Simulation summary

Ta₂C (P3̄m1), nickel diffusion by exchange with a vacancy, occupying the Ta lattice site, associated with a missing Ta atom
functional: optB86b-vdW on r²SCAN geometries
remark: not checked against measurements; activation energies built on it missed their lab check
migration energy in the (001) plane: 3.18 eV
upper bound on the 3D migration barrier: 4.54 eV
highest saddle-point energy for solute jumps, relative to the most stable solute–vacancy pair: 1.97 eV

Ti2AlC (P63/mmc), Ag migration by the vacancy mechanism, on Al's site, paired with a vacancy of Al
functional: r²SCAN
remark: not checked against measurements; activation energies built on it missed their lab check
migration energy in the (001) plane: 0.88 eV
highest saddle-point energy for solute jumps, relative to the most stable solute–vacancy pair: 0.38 eV

TaSi₂ (P6₂22), lithium diffusion by exchange with a vacancy, occupying the Si lattice site, associated with a missing Si atom
functional: RPBE on r²SCAN geometries
remark: not checked against measurements; a lower, disordered structure isn't counted; activation energies built on it missed their lab check
migration barrier Em (∥ [001]): 0.63 eV
upper bound on the 3D migration barrier: 1.29 eV
highest saddle-point energy for solute jumps, relative to the most stable solute–vacancy pair: 0.27 eV

Os₂Al₃ (I4/mmm), Al_Os–V_Os defect complex
functional: GGA-PBEsol
remark: the same calculation in r2SCAN missed its lab check on diffusion in compounds; a lower path may exist; uses lower magnetic states in which it wasn't relaxed
activation energy for migration along [001]: 2.83 eV
defect formation energy plus migration barrier along the c axis, stoichiometric crystal at 300 °C: 5.73 eV

Si_ad on Si-terminated C49-HfSi₂(021), top atoms rearranged into the most stable geometry found in the bulk-terminated surface cell
functional: RPBE
remark: the same calculation in r2SCAN missed its lab check on pure metals' adatoms; uses lower magnetic states in which it wasn't relaxed
energy barrier to migration parallel to [100]: 0.34 eV
ΔEf + ΔEm for diffusive transport along [100], stoichiometric crystal at 300 °C: 0.58 eV
migration energy barrier Em along [100] with respect to the path's lowest metastable configuration: 0.21 eV

NbC (Fm3̄m), ruthenium interstitial migration
functional: HSE06 on r²SCAN geometries
remark: not checked against measurements; a hybrid on so coarse a k-mesh is unreliable in a metal
migration energy for three-dimensional diffusion: 1.10 eV

sinoite (Si₂N₂O), chlorine interstitial migration, path: the lowest for long-range travel along one line, charge -1
functional: r²SCAN
remark: not checked against measurements
migration energy: 0.61 eV
migration volume (positive if pressure raises the barrier): 2.2 Å³
strain derivative of the migration barrier for biaxial strain in the (001) plane (tensile positive): -108 meV/%
strain coefficient of the migration energy under uniaxial tension along [100]: -22 meV/%

atomic Si(ads) on the Si-terminated (100) plane of MnP-type PdSi, unreconstructed surface
functional: GGA-PBEsol
remark: the same calculation in r2SCAN missed its lab check on pure metals' adatoms; a lower path may exist; another, rearranged cut of this plane is lower; this ideal face wouldn't be stable in equilibrium
energy barrier to migration parallel to [010]: 0.27 eV
migration barrier perpendicular to [010]: 0.60 eV
barrier height for diffusion across [010] (lowest metastable state on the path taken as zero): 0.60 eV

Nb (Im3̄m), molybdenum diffusion by exchange with a vacancy, occupying the Nb lattice site, associated with a missing Nb atom
functional: PBEsol on r²SCAN geometries
remark: not checked against measurements
migration energy for three-dimensional diffusion: 1.24 eV
highest saddle-point energy for solute jumps, relative to the most stable solute–vacancy pair: 1.24 eV
vacancy–solute binding energy, positive for attraction: 0.09 eV

rock salt TiN, migration of the Sn(Ti)–V(Ti) pair, path: the lowest for long-range travel
functional: RPBE
remark: not checked against measurements
migration energy: 3.49 eV

Ta2N (P-31m), Al migration by the interstitial mechanism
functional: r²SCAN
remark: not checked against measurements
migration energy in the (001) plane: 1.77 eV
migration energy for three-dimensional diffusion: 2.37 eV
E_sol of Al at the highest saddle point (μ_Al = E_bulk): 7.97 eV
E_int − E_min, with E_int for the true interstitial and E_min for the lowest-energy form, on a host site: 0.25 eV
Em for the direct interstitial mechanism, solute never residing on a host site: 1.52 eV

the Si vacancy on Si-terminated MnP-type IrSi(011), ideal cut, lowest-energy termination
functional: r²SCAN
remark: this method missed its lab check on pure metals' adatoms; the perfect crystal would probably distort at 0 K; a lower path may exist; the crystal distorts easily, so it may depend on the cell
energy barrier to migration parallel to [100]: 2.61 eV

W (Im-3m), W migration by the vacancy mechanism, self-diffusion
functional: r²SCAN
remark: not checked against measurements
migration energy for three-dimensional diffusion: 1.90 eV

HfAl (Cmcm), hafnium vacancy (V(Hf))
functional: RPBE
remark: the same calculation in r2SCAN missed its lab check on diffusion in compounds
Em (∥ a): 1.64 eV
sum of defect formation energy and migration barrier along a, stoichiometric crystal at 300 °C: 4.33 eV
activation energy for migration along [001]: 1.64 eV
defect formation energy plus migration barrier along the c axis, stoichiometric crystal at 300 °C: 4.33 eV

diffusion of the Al vacancy along the coincidence interface of NiAl(110) with Ta-terminated WC-type TaN(0001), 13:20 lattice match, 16.1° rotation, strains of 1.5% and -0.6% in TaN
functional: r²SCAN
remark: this method missed its lab check; an idealized interface; may depend on the cell's width
[001] migration barrier: 2.50 eV
[11̄0] migration barrier: 2.50 eV
minimum migration barrier over directions, relative to the bulk value: 0.51 eV
migration barrier in the easiest direction minus the bulk's, plus the segregation energy: -0.84 eV

cubic diamond (C), nitrogen interstitial migration, path: the lowest for long-range travel, charge 0
functional: r²SCAN
migration energy: 1.92 eV

diffusion of the Al vacancy in bulk NiAl
functional: r²SCAN
remark: this method missed its lab check
Em: 1.99 eV

Mo (Im-3m), Re migration by the vacancy mechanism, path: the lowest for long-range travel, on Mo's site, paired with a vacancy of Mo
functional: GGA-PBEsol
migration energy: 1.54 eV

Al₄Ca (I4/mmm), aluminum vacancy (V(Al))
functional: GGA-PBEsol
remark: the same calculation in r2SCAN missed its lab check on diffusion in compounds
basal-plane migration energy: 0.09 eV
basal-plane diffusion activation energy Q, E_f + Em, stoichiometric composition at 300 °C: 0.59 eV
activation energy for migration along [001]: 0.14 eV
defect formation energy plus migration barrier along the c axis, stoichiometric crystal at 300 °C: 0.64 eV

Zr (P6₃/mmc), titanium diffusion by exchange with a vacancy, occupying the Zr lattice site, associated with a missing Zr atom
functional: PBEsol on r²SCAN geometries
remark: not checked against measurements
migration energy in the (001) plane: 0.82 eV
upper bound on the 3D migration barrier: 0.92 eV
highest saddle-point energy for solute jumps, relative to the most stable solute–vacancy pair: 0.82 eV
vacancy–solute binding energy, positive for attraction: 0.01 eV

Zr₃Al (Pm3̄m), Al_Zr–V_Zr defect complex
functional: GGA-PBEsol
remark: the same calculation in r2SCAN missed its lab check on diffusion in compounds
migration energy: 1.02 eV
activation energy for diffusion (formation + migration), stoichiometric crystal at 300 °C: 3.96 eV

zinc blende Si₀.₅Ge₀.₅, calcium interstitial migration, an ordered alloy, path: the lowest for long-range travel, charge +2
functional: GGA-PBEsol
remark: not checked against measurements
migration energy: 1.47 eV
migration volume (positive if pressure raises the barrier): 4.6 Å³
strain derivative of the migration barrier for biaxial strain in the (001) plane (tensile positive): -29 meV/%
(∂Em/∂ε)_min over orientations, uniaxial stress along [110], tension positive: -65 meV/%
max. dE_m/dε over orientations (uniaxial stress ∥ [110], tensile ε > 0): 38 meV/%

single Si adatom on L12-Ni₃Si(110) with mixed Ni/Si termination, most stable termination, unreconstructed
functional: RPBE
remark: the same calculation in r2SCAN missed its lab check on pure metals' adatoms; a lower path may exist; uses lower magnetic states in which it wasn't relaxed
migration barrier perpendicular to [001]: 1.37 eV
E_f + Em, diffusion ⊥ [001], stoichiometric, 300 °C: 2.32 eV

Cu₃Al (Pmmn), copper vacancy (V(Cu)), in the setting with a < b
functional: GGA-PBEsol
remark: the same calculation in r2SCAN missed its lab check on diffusion in compounds
Em (∥ a): 0.90 eV
sum of defect formation energy and migration barrier along a, stoichiometric crystal at 300 °C: 1.92 eV
migration energy along the b axis: 0.85 eV
E_f + Em for diffusion along [010], stoichiometric crystal at 300 °C: 1.88 eV
migration energy along b, referenced to the lowest-energy metastable state on the migration path: 0.81 eV
activation energy for migration along [001]: 0.97 eV

Al adatom on Al/Mo-terminated A15 Mo3Al(100), most stable termination, unreconstructed
functional: r²SCAN
remark: this method missed its lab check on pure metals' adatoms; may include the magnetism of the slab's underside; uses lower magnetic states in which it wasn't relaxed; this ideal face wouldn't be stable in equilibrium
energy barrier to surface migration in the slower of two mutually perpendicular directions: 1.33 eV
migration barrier Em along the faster of two orthogonal in-plane axes: 1.22 eV

Hf adatom on the Al-terminated D0_22-Al₃Hf(101) surface, most stable termination, unreconstructed
functional: RPBE
remark: the same calculation in r2SCAN missed its lab check on pure metals' adatoms; its lowest form is Hf on Al's site plus Al adatom
energy barrier to migration parallel to [010]: 0.82 eV
ΔEf + ΔEm for diffusive transport along [010], stoichiometric crystal at 300 °C: 2.16 eV
migration energy barrier Em along [010] with respect to the path's lowest metastable configuration: 0.33 eV

ZrN (Fm3̄m), copper diffusion by exchange with a vacancy, occupying the Zr lattice site, associated with a missing Zr atom
functional: PBEsol on r²SCAN geometries
remark: not checked against measurements; activation energies built on it missed their lab check
migration energy for three-dimensional diffusion: 3.11 eV
highest saddle-point energy for solute jumps, relative to the most stable solute–vacancy pair: 3.11 eV

Nb2N (P-31m), W migration by the interstitial mechanism
functional: RPBE on r²SCAN geometries
remark: not checked against measurements; a lower, disordered structure isn't counted; a lower path may be missing
migration energy in the (001) plane: 1.13 eV
upper bound on the 3D migration barrier: 1.28 eV
E_sol of W at the highest saddle point (μ_W = E_bulk): 8.56 eV

monoclinic HfO₂ (P2₁/c), copper interstitial migration, path: the lowest for long-range travel within one plane, charge +1
functional: GGA-PBEsol
remark: not checked against measurements
migration energy: 1.85 eV
migration volume (positive if pressure raises the barrier): 6.8 Å³
strain derivative of the migration barrier for biaxial strain in the (001) plane (tensile positive): -116 meV/%
strain coefficient of the migration energy under uniaxial tension along [100]: -31 meV/%

zinc blende GaAs (F4̄3m), oxygen interstitial migration, path: the lowest for long-range travel, charge 0
functional: GGA-PBEsol
migration energy: 1.34 eV

Ta₄N₃ (I4/mmm), ruthenium interstitial migration, ordered phase of the alloy
functional: RPBE on r²SCAN geometries
remark: not checked against measurements; a lower path may be missing
migration energy in the (001) plane: 2.62 eV
migration energy for three-dimensional diffusion: 3.16 eV
E_sol of Ru at the highest saddle point (μ_Ru = E_bulk): 8.33 eV

atomic Si(ads) on the Si-terminated (101) plane of ThSi₂-type LaSi₂, unreconstructed surface
functional: r²SCAN
remark: this method missed its lab check on pure metals' adatoms; its lowest form is Si vacancy plus 2 × Si adatom; a lower path may exist; another, rearranged cut of this plane is lower; this ideal face wouldn't be stable in equilibrium
energy barrier to migration parallel to [010]: 0.61 eV
migration energy barrier Em along [010] with respect to the path's lowest metastable configuration: 0.43 eV
migration barrier perpendicular to [010]: 1.66 eV
barrier height for diffusion across [010] (lowest metastable state on the path taken as zero): 1.49 eV